{"compound": "Li2LaAgI6", "space_group": "P-3m1", "method": "PBEsol", "single-crystal elastic constant C11 [GPa]": 16.32, "single-crystal elastic constant C12 [GPa]": 13.37, "single-crystal elastic constant C13 [GPa]": 5.92, "single-crystal elastic constant C33 [GPa]": 15.75, "single-crystal elastic constant C44 [GPa]": -0.50}
{"compound": "HfNbZn2", "space_group": "Fm-3m", "method": "HSE06", "remark": "doubtful: the cell is unstable against strain in DFT", "single-crystal elastic constant C11 [GPa]": 89.27, "single-crystal elastic constant C12 [GPa]": 156.4, "single-crystal elastic constant C44 [GPa]": 71.59}
{"compound": "KLi2CuO2", "space_group": "I4/mmm", "method": "SevenNet-l3i5 (machine-learned potential)", "single-crystal elastic constant C11 [GPa]": 58.83, "single-crystal elastic constant C12 [GPa]": 45.96, "single-crystal elastic constant C13 [GPa]": 32.48, "single-crystal elastic constant C33 [GPa]": 48.29, "single-crystal elastic constant C44 [GPa]": -2.64}
{"compound": "ZrSi2C3", "space_group": "I-4m2", "method": "PBEsol", "remark": "doubtful: the cell is unstable against strain in DFT", "single-crystal elastic constant C11 [GPa]": 370.7, "single-crystal elastic constant C12 [GPa]": 48.35, "single-crystal elastic constant C13 [GPa]": 130.7, "single-crystal elastic constant C33 [GPa]": 307.7, "single-crystal elastic constant C44 [GPa]": -16.45}
{"compound": "Ca3PtO4", "space_group": "I4/mmm", "method": "SOGGA11", "single-crystal elastic constant C11 [GPa]": 265.1, "single-crystal elastic constant C12 [GPa]": 119.0, "single-crystal elastic constant C13 [GPa]": 2.73, "single-crystal elastic constant C33 [GPa]": 136.7, "single-crystal elastic constant C44 [GPa]": -239.0}
{"compound": "CaRhCl6", "space_group": "R-3m", "method": "SevenNet-l3i5 (machine-learned potential)", "remark": "doubtful: it relaxed to a cell whose proportions differ from the given one's by over 8%", "single-crystal elastic constant C11 [GPa]": 6.58, "single-crystal elastic constant C12 [GPa]": 2.53, "single-crystal elastic constant C13 [GPa]": 3.13, "single-crystal elastic constant C33 [GPa]": 41.05, "single-crystal elastic constant C44 [GPa]": 1.68}
{"compound": "NbRe4", "space_group": "I4/mmm", "method": "SevenNet-0 (machine-learned potential)", "single-crystal elastic constant C11 [GPa]": 296.8, "single-crystal elastic constant C12 [GPa]": 300.8, "single-crystal elastic constant C13 [GPa]": 297.5, "single-crystal elastic constant C33 [GPa]": 311.0, "single-crystal elastic constant C44 [GPa]": 32.55}
{"compound": "HfTaNbAu", "space_group": "F-43m", "method": "SevenNet-l3i5 (machine-learned potential)", "single-crystal elastic constant C11 [GPa]": 147.8, "single-crystal elastic constant C12 [GPa]": 150.4, "single-crystal elastic constant C44 [GPa]": 48.47}